At the r2SCAN meta-GGA level, double perovskite Ca$_{2}$InTaO$_{6}$ (10$\bar{1}$) shows a surface formation energy of 1.4 J m-2.
At the r2SCAN meta-GGA level, the (111) surface of Zr4CuAl (I422) shows a surface formation energy of 1.9 J m-2.
According to r²SCAN+rVV10, rhombohedral Cs$_{6}$OCl$_{4}$ (01$\bar{1}$2) (R$\bar{3}$c) has a surface formation energy of 0.3 J m-2.
According to r2SCAN meta-GGA, β-CaP$_{2}$O$_{6}$ (012) (remark: perhaps lowered by a distortion) has a surface formation energy of 0.6 J m-2.
According to r2SCAN meta-GGA, cubic intermetallic Ta$_{2}$WRe (110) (Fm$\bar{3}$m) has a surface formation energy of 3.3 J m-2.
At the r2SCAN meta-GGA level, the (010) surface of Sr8Fe3N8 (C2/m) shows a surface formation energy of 0.7 J m-2.
At the r2SCAN meta-GGA level, orthorhombic intermetallic CrFe$_{4}$ (102) (Fmmm) shows a surface formation energy of 2.5 J m-2.
According to r2SCAN meta-GGA, orthorhombic intermetallic Ag$_{7}$Al$_{3}$ (501) (Pmmn) has a surface formation energy of 0.9 J m-2.
At the r²SCAN+rVV10 level, pyrite-type RuSe$_{2}$ (100) shows a surface formation energy of 1.3 J m-2.
At the r²SCAN+rVV10 level, a (30$\bar{1}$) slab of monoclinic Sc$_{3}$ZrO$_{6}$ (scandium zirconium oxide) (P2$_{1}$/m) shows a surface formation energy of 1.5 J m-2.
At the r2SCAN meta-GGA level, triclinic Mg$_{4}$Mn$_{5}$Te$_{3}$O$_{18}$ (1$\bar{2}$0) (P$\bar{1}$) shows a surface formation energy of 1.1 J m-2.
At the r²SCAN+rVV10 level, CrB-type NbB (131) shows a surface formation energy of 3.7 J m-2.
According to r²SCAN+rVV10, Er$_{2}$MgSe$_{4}$ spinel (100) has a surface formation energy of 0.7 J m-2.
According to r2SCAN meta-GGA, a (20$\bar{1}$) slab of monoclinic BiCu$_{8}$Ga$_{7}$O$_{16}$ (bismuth copper gallium oxide) (C2/m) has a surface formation energy of 0.6 J m-2.
According to r2SCAN meta-GGA, a (101) slab of orthorhombic RhSnS (rhodium tin sulfide) (Pbca) has a surface formation energy of 1.1 J m-2.
According to r²SCAN+rVV10, a (101) slab of tetragonal ZnInAlTe$_{4}$ (zinc indium aluminum telluride) (I$\bar{4}$) (remark: may be polar) has a surface formation energy of 0.5 J m-2.
At the GGA-PBEsol level, trigonal TiV$_{3}$C$_{2}$As$_{2}$ (0001) (P3m1) shows a surface formation energy of 1.9 J m-2.
At the r2SCAN meta-GGA level, a (310) slab of orthorhombic InGa$_{2}$N$_{3}$ (indium gallium nitride) (Cmc2$_{1}$) shows a surface formation energy of 1.7 J m-2.
According to r2SCAN meta-GGA, a (110) slab of cubic Y$_{16}$AgZn$_{7}$S$_{32}$ (yttrium silver zinc sulfide) (P$\bar{4}$3m) has a surface formation energy of 0.7 J m-2.
At the r2SCAN meta-GGA level, rhombohedral CsNiAsO$_{4}$ (0001) (R$\bar{3}$) shows a surface formation energy of 0.1 J m-2.
According to r2SCAN meta-GGA, the (01-18) surface of BaSr2(PO4)2 (R-3m) has a surface formation energy of 0.7 J m-2.
According to r2SCAN meta-GGA, tetragonal Sr$_{16}$InRh$_{7}$Ta$_{8}$O$_{48}$ (001) (I4/m) has a surface formation energy of 1.4 J m-2.
According to r2SCAN meta-GGA, a (041) slab of orthorhombic Cu$_{2}$MgIn$_{2}$S$_{5}$ (copper magnesium indium sulfide) (C222) (remark: may be polar) has a surface formation energy of 0.7 J m-2.
At the r2SCAN meta-GGA level, the (111) surface of K2AuHg (P21/m) shows a surface formation energy of 0.3 J m-2.
According to r2SCAN meta-GGA, tetragonal intermetallic Sc$_{2}$PdCu (111) (P4/mmm) has a surface formation energy of 1.5 J m-2.
At the r²SCAN+rVV10 level, a (01$\bar{1}$2) slab of rhombohedral BiSc$_{3}$Te$_{2}$ (bismuth scandium telluride) (R$\bar{3}$m) shows a surface formation energy of 0.8 J m-2.
At the r2SCAN meta-GGA level, a (130) slab of orthorhombic Ti$_{3}$GaN (titanium gallium nitride) (Cmcm) shows a surface formation energy of 2.0 J m-2.
At the r2SCAN meta-GGA level, CaCu5-type YCu$_{5}$ (10$\bar{1}$0) (P6/mmm) shows a surface formation energy of 1.5 J m-2.
According to r²SCAN+rVV10, a (20$\bar{1}$) slab of monoclinic Ta$_{2}$Te$_{3}$ (tantalum telluride) (C2/m) has a surface formation energy of 0.2 J m-2.
According to GGA-PBEsol, a (10$\bar{1}$2) slab of hexagonal ErCuGe (erbium copper germanide) (P6$_{3}$mc) has a surface formation energy of 1.4 J m-2.
According to RPBE, a (311) slab of orthorhombic NiGe$_{2}$ (nickel germanide) (Cmce) (NSP calculation) has a surface formation energy of 0.6 J m-2.
At the r²SCAN+rVV10 level, CuAu-ordered GaAlAs$_{2}$ (001) shows a surface formation energy of 1.1 J m-2.